crystal & space group & system & theory & remark & result \\
\hline
Pd3Au2AgSn6 & C2/m & (100) surface, 6.6 Å film & r2SCAN & - & work function 4.54 eV \\
Ba$_{4}$Sr$_{4}$CuAg$_{3}$Sb$_{4}$ & P$\bar{4}$3m, cubic & - & revPBE0 & doubtful: it includes the strain energy of another functional's geometry & energy of mixing from BaSrAgSb and BaSrCuSb in the F-43m structure 0.482 meV/atom \\